When orthorhombic Pd3Nb2Te8 (No. 55) is calculated with DFT-r2SCAN (remark: doubtful: the gap is so narrow that the bands may be inverted), the effective mass of electrons is 0.41 m₀.

We ran DFT (LDA) on Zn3O2S (Imm2) (at 6 GPa) and found that its effective mass of electrons is 0.16 m₀.